| Crystal | Symmetry | Theory | Result | observed |
|---|---|---|---|---|
| NaAlSi | P6̄m2 | WC | calculated band gap 0.00 eV | NaAlSi (P4/nmm): band gap 0 eV (a metal, no gap) |
| BeCdSn₂Sb₄ | I4̄ | HSE06 | calculated min. direct gap 0.596 eV; harmonic mean of the directional hole effective masses 0.096 mₑ | - |
| Ba₃La₄Se₉ | R3 | TASK | calculated min. direct gap 3.244 eV | - |
| Mg₃PtPd₂ | P4/mmm | BEEF-vdW | V/N 16.4 Å³ per atom | - |